Crystal & Space group & Theory & Remark & top zone-centre optical mode [cm^-1] \\
\hline
ordered In$_{0.2}$Ga$_{0.8}$N & I$\bar{4}$, No. 82 & PET-OMAD-S (machine-learned potential) & without LO-TO splitting & 637 \\
ordered PbSnS$_{1.5}$Se$_{0.5}$ & Cm, No. 8 & SevenNet-l3i5 (machine-learned potential) & without LO-TO splitting & 214 \\
Nb$_{4}$InB$_{2}$P & P$\bar{6}$m2, No. 187 & MACE-MPA-0 (machine-learned potential) & without LO-TO splitting & 491 \\
Ba$_{2}$TlSbO$_{6}$ & I4/m, No. 87 & HSE12s+SOC & without LO-TO splitting & 762 \\